Simulation summary

La3IrGe2 (Pnma) by r²SCAN → formation energy per atom -0.9 eV/atom
CaCuSi3 (Cmmm) by r²SCAN → net magnetic moment μ 0.0 μ_B/atom
NbVO5 (Pnma) by HSE06 → calculated E_g (direct) 3.31 eV, calculated electronic band gap E_g with SOC included 3.27 eV
O3-NaScO2 (R-3m) by HSE06 → calculated E_g (direct) 6.54 eV
Ca4Ni3C4N (C2/m) by r²SCAN → atomic volume 15 Å3/atom
NaSrHf7O16 (P1) by PBE0 → calculated VBM–CBM gap 2.6 eV
K6Si2O7 (P21/c) by r2SCAN+rVV10 → splitting between the lowest and next conduction bands at the conduction band minimum 1.78 eV, minimum splitting between the top two valence bands near the VBM 0.00 eV, lowest hole effective mass in any crystal direction 7.47 m_e, hole effective mass in the heaviest direction 47.46 m_e, energy separation between the VBM and the opposite-spin valence band edge 0.00 eV, splitting between the top two valence bands at the VBM 0.11 eV
Mg7Sc16VO32 (P-43m) by r2SCAN0 → formation energy per atom -3.6 eV/atom
LaGeBi (Cmcm), (111) surface plane by r²SCAN → r2SCAN molecular adsorption energy of H2 -0.11 eV
Ti3Ta2C4 (P-3m1) by r²SCAN → formation energy per atom -0.9 eV/atom
Ca3ZnNi4(SO4)8 (C2/m), (100) surface plane by r2SCAN+U → E_surf 0.6 J/m2
Tb2Ni2Zn (Immm), (011) surface plane, treated as non-magnetic by r²SCAN → vacuum work function 2.9 eV